Computed values

Calculations on BiVS4 in P-6m2 with PBE+D3(BJ) yield a net spin moment of 0.14 Bohr magnetons per atom.

With rVV10, we obtain for WMoSTe3 in P3m1 (remark: without LO-TO splitting) a highest phonon wavenumber at q = 0 (without LO–TO splitting) of 360 cm^-1.

Calculations on ordered Hf0.25Zr0.75S2 in Pmmm with DFT (PBEsol) (remark: without LO-TO splitting) yield a highest phonon wavenumber at q = 0 (without LO–TO splitting) of 337 cm^-1.

With DFT (PBE), we obtain for TaSbO5 in Amm2 a calculated bandgap energy of 0.56 eV.

With DFT (PBE), we obtain for ordered AlAs0.5Sb0.5 in P-4m2 (remark: without LO-TO splitting) a highest phonon wavenumber at q = 0 (without LO–TO splitting) of 348 cm^-1.

Calculations on α-SnO (+1.6% axial strain in the [001] direction) with PBE+D3(BJ) yield an elastic strain energy of 0.263 meV per atom and a uniaxial stress (tension positive) of 0.584 GPa.

With DFT (PBEsol), we obtain for cubic Mn3Ga in Fm-3m (remark: not the ground state) a V/N of 11.3 A^3/atom.

With HSE06 hybrid DFT, we obtain for AgBi2S3Br in P21/m (-2.4% axial strain in the [100] direction) a calculated lowest direct bandgap of 1.941 eV.